DFT results

α-Ga₂O₃ (R-3c) with a 6.25% Si fraction on the Ga sublattice (2.6×10²¹ cm⁻³), periodic neutral impurities, r2SCAN lattice of the undoped host, spin-orbit coupling neglected by r2SCAN (remark: not checked against measurements) => shift of the valence band edge on doping (aligned at the host's cores) -0.024 eV, spectral weight kept by the valence band edge 91 %, share of the valence band edge on Si 0.1 %, shift of the conduction band edge on doping (aligned at the host's cores) -0.147 eV, spectral weight kept by the conduction band edge 99 %, share of the conduction band edge on Si 2.1 %
amorphous InGaZnO₄, H atom (neighbours Zn at 1.64 Å (which has 3 O), In at 1.98 Å (5 O); nearest O at 2.70 and 2.76 Å) at an O vacancy holding one H (charge 0; as H on metal; the missing O was bonded to 3 In and 1 Zn; nearest metals Zn at 1.8 Å, In at 2.2 Å, In at 2.4 Å, In at 2.6 Å and Zn at 3.0 Å) by LAK on r2SCAN geometries (remark: not checked against measurements; a learned potential made the glass; it may ionize in a larger cell; this form is never the stable one in HSE06) => isotropic ¹H hyperfine coupling 5.6 MHz, principal ¹H hyperfine value (smallest in size) 4.8 MHz, principal ¹H hyperfine value (middle in size) 5.0 MHz, principal ¹H hyperfine value (largest in size) 7.1 MHz
protolysis of Sn(N(CH₃)₂)4 by CH₃OH in the gas phase, giving Sn(N(CH₃)₂)3(CH₃O) and HN(CH₃)₂ by transition-state theory with Eckart tunneling on ωB97M-V//ωB97X-D3(BJ) (remark: this method missed its lab check on rates; overstated, as the saddle lies below the reactants) => log10 of the reaction probability per collision (100 °C, high-pressure limit) -4.6, log10 of the reaction probability per collision (200 °C, high-pressure limit) -4.7, log10 of the reaction probability per collision (300 °C, high-pressure limit) -4.7, log10 of the reaction probability per collision (400 °C, high-pressure limit) -4.7
(110)-oriented α-PdCl₂, reaction Pd* + 2 Cl* + 2 NMe3(g) → Pd vacancy + PdCl2(NMe3)2(g) at a top Pd atom (originally bonded to 4 Cl), A = 1.55 nm² per surface cell by RPBE//r2SCAN+rVV10 (remark: not checked against measurements) => overall reaction energy per atom removed 0.18 eV